Simulation summary

r²SCAN with HSE06 band edges gives interstitial Ba in BaAl4O7 (Pnma) (remark: further charges may be stable) a zero phonon line (hole capture at charge +1) of 5.16 eV, a relaxation energy (hole capture at charge +1) of 0.78 eV, a mean phonon energy (hole capture at charge +1) of 58 meV, a classical barrier to nonradiative capture (hole capture at charge +1) of 6.19 eV, an emission peak if radiative (hole capture at charge +1) of 4.38 eV and an emission width at 300 K (hole capture at charge +1) of 0.56 eV.

r²SCAN with HSE06 band edges predicts that chromium on the tin site (Cr_{Sn}) in BaZn3Sn4O12 (Im-3) has a zero phonon line (electron capture at charge +1) of 1.54 eV, a relaxation energy (electron capture at charge +1) of 0.68 eV, a mean phonon energy (electron capture at charge +1) of 71 meV, a lower bound on the Huang Rhys factor (electron capture at charge +1) of 9.5, a classical barrier to nonradiative capture (electron capture at charge +1) of 0.28 eV and an emission peak if radiative (electron capture at charge +1) of 0.86 eV.